Simulation summary

* tetragonal strontium thioaluminate (I422), under biaxial strain of -1.6% in the (110) plane: DFT-r2SCAN a 7.478 Å, lattice constant c 5.801 Å, mass per unit volume 2.764 g cm⁻³, average nearest-neighbor distance ⟨dNN⟩ 2.375 Å, shortest Sr nearest-neighbour distance 3.132 Å, longest center-to-vertex distance in the Sr coordination polyhedron 3.175 Å
* ferroelectric lithium niobate, under biaxial strain of -2% in the (0001) plane: DFT-r2SCAN a 5.035 Å, lattice constant c 14.05 Å, mass per unit volume 4.775 g cm⁻³, average nearest-neighbor distance ⟨dNN⟩ 1.898 Å, shortest Li nearest-neighbour distance 1.997 Å, longest center-to-vertex distance in the Li coordination polyhedron 2.212 Å [observed: unstrained LiNbO3 (trigonal, R3c): a = 5.15 Å (298 K), density = 4.64 g/cm³ (X-ray density)]
* tetragonal SrCaO₂ (P4/mmm), under 6 GPa: DFT-r2SCAN a 3.481 Å, lattice constant c 4.919 Å, mass per unit volume 4.448 g cm⁻³, average nearest-neighbor distance ⟨dNN⟩ 2.460 Å, shortest O nearest-neighbour distance 2.460 Å, longest center-to-vertex distance in the O coordination polyhedron 2.462 Å
* SbNTe (P21/c): rVV10 a 8.753 Å, b-axis length 4.795 Å, lattice constant c 9.951 Å, mass per unit volume 4.232 g cm⁻³, average nearest-neighbor distance ⟨dNN⟩ 2.239 Å, cell angle beta (conventional cell) 98.19 degrees
* B3 magnesium selenide: DFT-r2SCAN a 5.939 Å, mass per unit volume 3.275 g cm⁻³, average nearest-neighbor distance ⟨dNN⟩ 2.572 Å, mean separation ⟨d⟩ between selenium and its 4 closest neighbors 2.572 Å [observed: MgSe (rock salt, Fm-3m): density = 4.21 g/cm³]
* GaAl4PSb4 (R3m), +1% biaxial strain in the (0001) plane: DFT-r2SCAN a 4.307 Å, lattice constant c 52.02 Å, mass per unit volume 4.147 g cm⁻³, average nearest-neighbor distance ⟨dNN⟩ 2.587 Å, shortest P nearest-neighbour distance 2.379 Å, longest center-to-vertex distance in the P coordination polyhedron 2.567 Å
* hexagonal CoNiAs (P-62m): DFT-r2SCAN a 6.030 Å, lattice constant c 3.390 Å, mass per unit volume 8.986 g cm⁻³, average nearest-neighbor distance ⟨dNN⟩ 2.300 Å, mean separation ⟨d⟩ between cobalt and its 11 closest neighbors 2.596 Å
* trigonal CaVZnF₆ (P312), under biaxial strain of +2.4% in the (0001) plane: DFT-HSE06 a 5.479 Å, lattice constant c 4.710 Å, mass per unit volume 3.667 g cm⁻³, average nearest-neighbor distance ⟨dNN⟩ 2.090 Å, shortest Ca nearest-neighbour distance 2.306 Å, longest center-to-vertex distance in the Ca coordination polyhedron 2.306 Å
* trigonal SrCaPCl (P3m1): DFT-r2SCAN a 4.409 Å, lattice constant c 7.435 Å, mass per unit volume 2.576 g cm⁻³, average nearest-neighbor distance ⟨dNN⟩ 2.857 Å
* trigonal Sn₂Ge₅Si (P3m1), uniaxial strain ε = +1.5% along [0001]: DFT-r2SCAN a 4.144 Å, lattice constant c 13.83 Å, mass per unit volume 5.075 g cm⁻³, average nearest-neighbor distance ⟨dNN⟩ 2.503 Å, shortest Sn nearest-neighbour distance 2.571 Å, longest center-to-vertex distance in the Sn coordination polyhedron 2.696 Å
* monoclinic Cu₂CdSnSSe₃ (Cm), uniaxial strain ε = +1% along [010]: DFT-r2SCAN a 8.176 Å, b-axis length 8.265 Å, lattice constant c 6.933 Å, mass per unit volume 5.483 g cm⁻³, average nearest-neighbor distance ⟨dNN⟩ 2.399 Å, shortest Cu nearest-neighbour distance 2.279 Å
* cubic perovskite BaMoO3 (Pm-3m): DFT-r2SCAN a 4.039 Å, mass per unit volume 7.090 g cm⁻³, average nearest-neighbor distance ⟨dNN⟩ 2.187 Å, shortest Mo nearest-neighbour distance 2.019 Å, longest center-to-vertex distance in the Mo coordination polyhedron 2.019 Å [observed: a = 4.04 Å (cubic perovskite), density = 7.08 g/cm³ (cubic perovskite, theoretical density)]
* monoclinic Ag₂SiS₃ (C2/c): DFT-HSE06 a 11.38 Å, b-axis length 7.290 Å, lattice constant c 6.359 Å, mass per unit volume 4.305 g cm⁻³, average nearest-neighbor distance ⟨dNN⟩ 2.253 Å, cell angle beta (conventional cell) 96.03 degrees [observed: Ag2SiS3 (monoclinic, P21/c): density = 4.3988 g/cm³ (calculated from X-ray cell)]
* tetragonal Hf₃ZrRh₂ (P4mm): DFT-r2SCAN a 3.263 Å, lattice constant c 10.57 Å, mass per unit volume 12.28 g cm⁻³, average nearest-neighbor distance ⟨dNN⟩ 2.824 Å, mean separation ⟨d⟩ between zirconium and its 14 closest neighbors 3.121 Å
* monoclinic Mg₂CdI₆ (C2/m): HSE06+D3 a 18.65 Å, b-axis length 4.194 Å, lattice constant c 8.617 Å, mass per unit volume 4.711 g cm⁻³, average nearest-neighbor distance ⟨dNN⟩ 2.926 Å, cell angle beta (conventional cell) 105.2 degrees
* CsCl-type CoFe, under biaxial strain of -2% in the (111) plane: DFT-r2SCAN a 2.811 Å, mass per unit volume 8.591 g cm⁻³, average nearest-neighbor distance ⟨dNN⟩ 2.417 Å, shortest Fe nearest-neighbour distance 2.417 Å, longest center-to-vertex distance in the Fe coordination polyhedron 2.484 Å, strain along the (111) plane normal 1.074 % [observed: unstrained CoFe (CsCl type, Pm-3m): a = 2.857 Å; unstrained CoFe (wairauite, Pm-3m): density = 8.23 g/cm³ (calculated from X-ray cell)]